Simulation summary

trinickel aluminide (Pm-3m), N at an interstitial site (N_i), at 1 bar N2, assuming no compound formation / r2SCAN+rVV10 on rescaled r2SCAN geometries (remark: not checked against measurements; run without spin, though r2SCAN would give the crystal moments) / log10 of the solubility in N atoms per host atom (400 °C) -2.5 / log10 of the solubility in N atoms per host atom (800 °C) -3.5
Al3Ni2 (P-3m1), N at an interstitial site (N_i), NH3 and H2 partial pressures of 1 bar each, compound formation neglected / RPBE on rescaled r2SCAN geometries (remark: not checked against measurements; the lowest interstitial has a host atom off its site, which may take a high barrier to reach; in the undisturbed crystal it would dissolve less, bind to vacancies more strongly and perhaps move faster) / log10 of the solubility in N atoms per host atom (100 °C) -18.9 / log10 of the solubility in N atoms per host atom (400 °C) -9.6 / log10 of the solubility in N atoms per host atom (800 °C) -5.1
rhenium (P63/mmc), N–vacancy complex, vacancies in thermal equilibrium, N2 partial pressure of 1 bar, neglecting compound formation / r2SCAN+rVV10 on rescaled r2SCAN geometries (remark: not checked against measurements) / log10 of the solubility in N atoms per host atom (100 °C) -36.9 / log10 of the solubility in N atoms per host atom (400 °C) -22.1 / log10 of the solubility in N atoms per host atom (800 °C) -15.2